Computed values

PBEsol run on α-cristobalite SiO₂(101) surface with 4.9 single silanol groups per nm², band of the O-H stretch of weakly hydrogen-bonded OH bonded to Si (2 modes per cell) at the reacting site before the step O-H* + SiPh(OMe)3 → O-SiPh(OMe)2* + MeOH, cell area 1.6 nm² (remark: not checked against measurements) finished: absolute IR intensity A per cell (E-field perpendicular to the surface) = 29 km/mol
r2SCAN+rVV10 run on Si(001)-2x1 with a chemisorbed H layer, band of the scissor of GeH2 bonded to two Si (one mode per cell) at the reacting site before the step H* + H* → H2(g) (with one atom from each of two neighbouring top atoms that aren't dimerised (SiH-H and GeH-H); each site atom also has an outer H), cell area 2.4 nm² (remark: not checked against measurements; this method's intensities are noisy on Si and Ge, and weak ones by twofold or more) finished: absolute IR intensity A per cell (E-field perpendicular to the surface) = 4.7 km/mol